DFT results

MS-B86bl gives Nb4B7C (space group P-6m2, hexagonal) (remark: doubtful: the cell and its end members may not have kept one structure) a mixing energy relative to NbB2 and NbC2 in the P63/mmc structure of 0.069 meV atom⁻¹.